DFT results

Calculations on tetragonal Zn3Au4AgSr2 in P-4m2 with r2SCAN meta-GGA yield an interband ε2 at 3 eV of 4.0 and an interband ε2 at 5 eV of 4.2.
With r2SCAN meta-GGA, we obtain for Ta3V8Al in R3m an interband ε2 at 3 eV of 21 and an interband ε2 at 5 eV of 13.
With r2SCAN meta-GGA, we obtain for monoclinic Au2Cu4Sr3 in C2/m an interband ε2 at 0.5 eV of 40, an interband ε2 at 0.75 eV of 20, an interband ε2 at 1 eV of 9.2, an interband ε2 at 1.25 eV of 9.7, an interband ε2 at 1.5 eV of 14 and an interband ε2 at 2 eV of 9.8.
With r2SCAN meta-GGA, we obtain for monoclinic Ni2Mg3La in C2/m an interband ε2 at 0.5 eV of 113, an interband ε2 at 0.75 eV of 62, an interband ε2 at 1 eV of 44, an interband ε2 at 1.25 eV of 27, an interband ε2 at 1.5 eV of 21 and an interband ε2 at 2 eV of 20.
With r2SCAN meta-GGA, we obtain for cubic IrFeP in F-43m an interband ε2 at 0.5 eV of 67, an interband ε2 at 0.75 eV of 74, an interband ε2 at 1 eV of 43, an interband ε2 at 1.25 eV of 28, an interband ε2 at 1.5 eV of 35 and an interband ε2 at 2 eV of 24.
Calculations on Ba4CaAl5Sn in P-6m2 with r2SCAN meta-GGA yield an interband ε2 at 0.5 eV of 13, an interband ε2 at 0.75 eV of 13, an interband ε2 at 1 eV of 34, an interband ε2 at 1.25 eV of 26, an interband ε2 at 1.5 eV of 27 and an interband ε2 at 2 eV of 20.
Calculations on tetragonal Ag3Y2 in I4/mmm with r2SCAN meta-GGA yield an interband ε2 at 3 eV of 10 and an interband ε2 at 5 eV of 6.6.
With r2SCAN meta-GGA, we obtain for rhombohedral Al4Ir2NiLa in R-3m an interband ε2 at 0.5 eV of 52, an interband ε2 at 0.75 eV of 55, an interband ε2 at 1 eV of 39, an interband ε2 at 1.25 eV of 28, an interband ε2 at 1.5 eV of 20 and an interband ε2 at 2 eV of 16.
Calculations on Hf2CAs in P63/mmc with r2SCAN meta-GGA yield an interband ε2 at 3 eV of 13 and an interband ε2 at 5 eV of 9.5.
With r2SCAN meta-GGA, we obtain for monoclinic Ni9CaSi3 in C2/m an interband ε2 at 3 eV of 9.5 and an interband ε2 at 5 eV of 6.1.
With r2SCAN meta-GGA, we obtain for tetragonal NiLa2CaSr in P4/mmm an interband ε2 at 0.5 eV of 49, an interband ε2 at 0.75 eV of 44, an interband ε2 at 1 eV of 30, an interband ε2 at 1.25 eV of 19, an interband ε2 at 1.5 eV of 19 and an interband ε2 at 2 eV of 16.
With r2SCAN+rVV10, we obtain for monoclinic Sn3AsSCl in P21/m an interband ε2 at 0.5 eV of 6.0, an interband ε2 at 0.75 eV of 11, an interband ε2 at 1 eV of 13, an interband ε2 at 1.25 eV of 11, an interband ε2 at 1.5 eV of 13 and an interband ε2 at 2 eV of 19.
Calculations on cubic RhV6Ge in Pm-3 with r2SCAN meta-GGA yield an interband ε2 at 0.5 eV of 101, an interband ε2 at 0.75 eV of 52, an interband ε2 at 1 eV of 65, an interband ε2 at 1.25 eV of 68, an interband ε2 at 1.5 eV of 54 and an interband ε2 at 2 eV of 34.
With r2SCAN meta-GGA, we obtain for rhombohedral Pt6Ba2SiB in R-3m an interband ε2 at 0.5 eV of 74, an interband ε2 at 0.75 eV of 38, an interband ε2 at 1 eV of 27, an interband ε2 at 1.25 eV of 27, an interband ε2 at 1.5 eV of 20 and an interband ε2 at 2 eV of 16.
Calculations on Ba3Pd4Zn2 in C2/m with r2SCAN meta-GGA yield an interband ε2 at 3 eV of 9.3 and an interband ε2 at 5 eV of 3.5.
Calculations on TlCuZrTe2S in Cmcm with r2SCAN+rVV10 yield an interband ε2 at 3 eV of 12 and an interband ε2 at 5 eV of 8.5.
With r2SCAN meta-GGA, we obtain for rhombohedral WTa6 in R-3 an interband ε2 at 3 eV of 16 and an interband ε2 at 5 eV of 15.
Calculations on CoGa2Al6 in Immm with r2SCAN meta-GGA yield an interband ε2 at 3 eV of 31 and an interband ε2 at 5 eV of 6.0.
Calculations on tetragonal Mn2MoV3 in P4/mmm with r2SCAN meta-GGA yield an interband ε2 at 3 eV of 24 and an interband ε2 at 5 eV of 12.
Calculations on Ti8PdCu3 in P4/mmm with r2SCAN meta-GGA yield an interband ε2 at 0.5 eV of 66, an interband ε2 at 0.75 eV of 50, an interband ε2 at 1 eV of 34, an interband ε2 at 1.25 eV of 33, an interband ε2 at 1.5 eV of 32 and an interband ε2 at 2 eV of 31.
With r2SCAN meta-GGA, we obtain for tetragonal Cu4PaSi3 in P4/mmm an interband ε2 at 0.5 eV of 45, an interband ε2 at 0.75 eV of 28, an interband ε2 at 1 eV of 21, an interband ε2 at 1.25 eV of 23, an interband ε2 at 1.5 eV of 33 and an interband ε2 at 2 eV of 23.
With r2SCAN meta-GGA, we obtain for monoclinic Cu3YSi2 in C2/m an interband ε2 at 3 eV of 13 and an interband ε2 at 5 eV of 8.8.
With r2SCAN meta-GGA, we obtain for tetragonal Ti3S in I-4 an interband ε2 at 3 eV of 16 and an interband ε2 at 5 eV of 8.1.
Calculations on WRh2Pt2 in C2/m with r2SCAN meta-GGA yield an interband ε2 at 0.5 eV of 134, an interband ε2 at 0.75 eV of 84, an interband ε2 at 1 eV of 55, an interband ε2 at 1.25 eV of 41, an interband ε2 at 1.5 eV of 39 and an interband ε2 at 2 eV of 43.
With r2SCAN meta-GGA, we obtain for tetragonal RhYGe3 in I4mm an interband ε2 at 0.5 eV of 28, an interband ε2 at 0.75 eV of 26, an interband ε2 at 1 eV of 35, an interband ε2 at 1.25 eV of 29, an interband ε2 at 1.5 eV of 29 and an interband ε2 at 2 eV of 25.
Calculations on MgCuAgAl in F-43m with r2SCAN meta-GGA yield an interband ε2 at 3 eV of 11 and an interband ε2 at 5 eV of 3.5.
Calculations on tetragonal SnCdLaH in P4/nmm with r2SCAN meta-GGA yield an interband ε2 at 0.5 eV of 16, an interband ε2 at 0.75 eV of 31, an interband ε2 at 1 eV of 26, an interband ε2 at 1.25 eV of 23, an interband ε2 at 1.5 eV of 25 and an interband ε2 at 2 eV of 25.
Calculations on orthorhombic IrZr4N2 in Cmcm with r2SCAN meta-GGA yield an interband ε2 at 0.5 eV of 75, an interband ε2 at 0.75 eV of 52, an interband ε2 at 1 eV of 33, an interband ε2 at 1.25 eV of 27, an interband ε2 at 1.5 eV of 22 and an interband ε2 at 2 eV of 15.
Calculations on trigonal Ga2Pt2YBa in P-3m1 with r2SCAN meta-GGA yield an interband ε2 at 0.5 eV of 64, an interband ε2 at 0.75 eV of 34, an interband ε2 at 1 eV of 26, an interband ε2 at 1.25 eV of 19, an interband ε2 at 1.5 eV of 14 and an interband ε2 at 2 eV of 11.
Calculations on orthorhombic Zn4Au4Y3 in Immm with r2SCAN meta-GGA yield an interband ε2 at 0.5 eV of 107, an interband ε2 at 0.75 eV of 55, an interband ε2 at 1 eV of 31, an interband ε2 at 1.25 eV of 23, an interband ε2 at 1.5 eV of 19 and an interband ε2 at 2 eV of 10.
With r2SCAN meta-GGA, we obtain for orthorhombic RuMn5Ta6 in Immm an interband ε2 at 3 eV of 30 and an interband ε2 at 5 eV of 16.
With r2SCAN meta-GGA, we obtain for monoclinic Nb3La2Si4 in P21/c an interband ε2 at 3 eV of 15 and an interband ε2 at 5 eV of 10.